{"compound": "Sr2La3Ti2V2N10", "space_group": "I4/mmm", "method": "r²SCAN", "net moment [μB per atom]": 0.00}
{"compound": "Ni2Pd3", "space_group": "P4132, No. 213", "method": "r²SCAN", "net moment [μB per atom]": 0.53}